Task: estimate the GGA-PBEsol result for TiMo₂RuN₄ (P3̄m1).
Answer: lowest q = 0 optical phonon frequency ν_opt (minus sign if imaginary) 64.73 cm-1

Q: What does SevenNet-0 (machine-learned potential) give for SrCuAsF (P4/nmm) (+3.38% shear, axes [100] and [001])?
A: The lowest q = 0 optical phonon frequency ν_opt (minus sign if imaginary) is 57.00 cm-1.

Q: What does r²SCAN give for Hf₄RhZn (P4/mmm) (+2% (001) biaxial strain)?
A: The lowest q = 0 optical phonon frequency ν_opt (minus sign if imaginary) is 59.04 cm-1.

Task: estimate the GGA-PBEsol result for AuCuZn (P3m1).
Answer: lowest q = 0 optical phonon frequency ν_opt (minus sign if imaginary) 35.61 cm-1

Task: estimate the PET-OMAD-S+D3(BJ) (machine-learned potential) result for LiYSSe (R3m).
Answer: lowest q = 0 optical phonon frequency ν_opt (minus sign if imaginary) 145.7 cm-1

Task: estimate the GGA-PBEsol result for PdInSn (Ima2).
Answer: lowest q = 0 optical phonon frequency ν_opt (minus sign if imaginary) 77.63 cm-1

Q: What does PET-MAD-S 1.6 (machine-learned potential) give for NbTe (P63/mmc)?
A: The lowest q = 0 optical phonon frequency ν_opt (minus sign if imaginary) is 136.8 cm-1.

Task: estimate the PET-OMAD-S (machine-learned potential) result for In₄AlP₄As (Imm2).
Answer: lowest q = 0 optical phonon frequency ν_opt (minus sign if imaginary) 48.83 cm-1